When the isolated neutral F–Zr diatomic system (lowest-energy electronic solution found, vs. two non-interacting atoms) is calculated with scalar-relativistic Hartree-Fock (remark: not checked against measurements), the potential energy of interaction with the atoms 0.45 Å apart is 1001.5 eV, the potential energy of interaction with the atoms 0.5 Å apart is 749.0 eV, the potential energy of interaction with the atoms 0.6 Å apart is 428.5 eV, the potential energy of interaction with the atoms 0.7 Å apart is 242.0 eV, the potential energy of interaction with the atoms 0.8 Å apart is 137.7 eV and the potential energy of interaction with the atoms 0.9 Å apart is 80.17 eV. We ran scalar-relativistic Hartree-Fock on an isolated pair of neutral F and Co atoms (lowest electronic state found, relative to the separate atoms) (remark: not checked against measurements) and found that its potential energy of interaction with the atoms 0.4 Å apart is 954.0 eV, its potential energy of interaction with the atoms 0.45 Å apart is 660.4 eV, its potential energy of interaction with the atoms 0.5 Å apart is 465.9 eV, its potential energy of interaction with the atoms 0.6 Å apart is 247.7 eV, its potential energy of interaction with the atoms 0.7 Å apart is 143.4 eV and its potential energy of interaction with the atoms 0.8 Å apart is 87.67 eV. We ran scalar-relativistic LDA on the isolated neutral Ru–Cs diatomic system (lowest-energy electronic solution found, vs. two non-interacting atoms) (remark: not checked against measurements) and found that its potential energy of interaction with the atoms 2.4 Å apart is -2.047 eV. When the isolated neutral H–Cu diatomic system (lowest-energy electronic solution found, vs. two non-interacting atoms) is calculated with scalar-relativistic PBE0 (remark: not checked against measurements), the potential energy of interaction with the atoms 0.6 Å apart is 30.13 eV, the potential energy of interaction with the atoms 0.7 Å apart is 16.17 eV, the potential energy of interaction with the atoms 0.8 Å apart is 8.245 eV, the potential energy of interaction with the atoms 0.9 Å apart is 3.531 eV, the potential energy of interaction with the atoms 1 Å apart is 0.692 eV and the potential energy of interaction with the atoms 1.1 Å apart is -0.995 eV.